First-principles data

compound	symmetry	system	functional	computed energy gap [eV]
CuPdY2	Fm-3m, no. 225	-	LDA+SOC	0.00
OTa	P4/nmm, no. 129	-1.2% uniaxial strain along [001]	AM05	0.00